Within hybrid DFT (HSE06), a (112̄0) slab of Y₂PtTe in R3m (6.2 Å thick layer) (remark: doubtful: the gap is so narrow that the bands may be crossed or inverted) is found to have a theoretical smallest valence-to-conduction band gap at the same k-point of 0.143 eV.
Within BEEF-vdW, SrIrCoB₂ in I4̄m2 (remark: doubtful: it includes the strain energy of another functional's geometry) is found to have a formation energy from the elements of -0.40 eV atom⁻¹.
Within BEEF-vdW, a slab cut parallel to the (101̄0) plane of CoNiGe (slab thickness of about 11 Å, indexed in the ordered cell, Co atoms nearest the surface replaced with Ru) is found to have a theoretical bandgap of 0.00 eV.
A neutral vacancy on the antimony sublattice in PtSbS in P2₁3 (cell size N_atoms = 24) was studied in TM, where its near-Fermi-level density of states (DOS, window half-width ≈ 0.4 eV) equals 0.462 states/eV per atom.
Within HSE03, BaPd3Ga4 in P4/mmm is found to have an elastic stiffness coefficient c33 of 97.10 GPa, an elastic stiffness coefficient c44 of 21.36 GPa and a ν_VRH of 0.392.
Sc₂Pd₂Pb in P4/mbm was studied in DFT (PBEsol), where its bulk modulus K equals 106 GPa.
Within DFT (PBEsol), Ta₅Co in C2/m is found to have a near-Fermi-level density of states (DOS, window half-width ≈ 0.2 eV) of 0.710 states/eV per atom, a modulus of rigidity (Hill average) of 76.82 GPa, a Hill-averaged Young's modulus of 206.2 GPa, a ν_VRH of 0.342, a longitudinal sound velocity vl (polycrystalline) of 4.437 km/s and a transverse elastic wave velocity in the polycrystal of 2.173 km/s.
BaSrRu₂O₆ in P6₃/mmc was studied in rMS-RPBEl (remark: doubtful: it includes the strain energy of another functional's geometry), where its BaRuO₃–SrRuO₃ mixing energy (P63/mmc endmembers as reference) equals 5.542 meV/atom.
Phosphorus replacing oxygen (site 1 of 3) in Ruddlesden–Popper Sr₃Ti₂O₇ (1 of 28 replaced) was studied in DFT (r2SCAN), where its substitution energy E_sub equals 7.99 eV.
An atomically thin sheet of HfTaS₂Se₂ in C2/m (2L) was studied in r2SCAN+rVV10+SOC, where its near-Fermi-level density of states (DOS, window half-width ≈ 0.2 eV) equals 0.393 states/eV per atom.
Within DFT (PBEsol), FeNi4Zn3 in P4/mmm is found to have a near-Fermi-level density of states (DOS, window half-width ≈ 0.4 eV) of 0.563 states/eV per atom, a spin polarization near EF of -23.33 % and a maximum atom-resolved spin moment of 2.609 μ_B.
I substituting for S in GaS in R-3m (1 in 14) was studied in rVV10, where its substitution energy E_sub equals 1.89 eV.
SnSi₃C₂Ge₂ in P3m1 was studied in DFT (r2SCAN), where its lattice parameter a equals 3.605 Å and its lattice constant c equals 24.07 Å.
Within PET-OMat-S (machine-learned potential), CsRb₂Au₃As₂ in R3̄m is found to have an atomic volume of 33.2 A^3/atom.
Lead replacing aluminum (13-fold site) in Ti₆Pt₇Al₁₆ in Fm3̄m (1 of 16 replaced) was studied in r2SCAN+SOC, where its near-Fermi-level density of states (DOS, window half-width ≈ 0.4 eV) equals 0.297 states/eV per atom.
Chlorine replacing oxygen (site 4 of 4) in SrCaSn₂O₆ in Pmn2₁ (1 of 24 replaced) was studied in hybrid DFT (HSE06), where its theoretical largest Eg near the Fermi energy equals 3.189 eV and its theoretical HOMO-LUMO energy gap ΔEHL equals 0.000 eV.
Within DFT (LDA), a (110) slab of ZrCu₂Ga in Fm3̄m (6.5 Å thick layer) is found to have a near-Fermi-level density of states (DOS, window half-width ≈ 0.2 eV) of 0.617 states/eV per atom.
Within r2SCAN+D3(BJ), a neutral zinc antisite on the cadmium site (site 3 of 3) in Cd₃ZnSSe₃ in Pm (32-atom simulation cell, with respect to the elemental phases) is found to have a formation energy E_f of -0.05 eV.
Within DFT (PBEsol), a (010) slab of TiPt₂ in Immm (11.3 Å thick layer) is found to have an E_vac − EF of 4.60 eV.
Copper replacing palladium in W₂Ir₉Pd in P4/mmm (1 of 4 replaced) was studied in hybrid DFT (HSE06), where its near-Fermi-level density of states (DOS, window half-width ≈ 0.4 eV) equals 0.422 states/eV per atom.
A (0001) slab of Fe₃As in P6₃/mmc (4.2 Å thick layer) was studied in DFT (PBEsol), where its surface energy γ equals 1.43 J/m^2.
Within DD-RSH-CAM, Cd₃Zn₅Te₈ in Pmm2 is found to have a theoretical largest Eg near the Fermi energy of 2.215 eV and a theoretical HOMO-LUMO energy gap ΔEHL of 2.215 eV.
Within DFT (r2SCAN), Sn substituting for In in Mg2TiRh4In in P4/mmm (1 in 4) is found to have a lattice parameter a of 4.367 Å, a lattice constant c of 6.296 Å, an average distance from the dopant site to its 14 nearest neighbors of 2.887 Å and a volume change per atom of -0.061 %.
Within DFT (LDA), MgZn4SeS4 in Cm is found to have a me* of 0.16 m₀.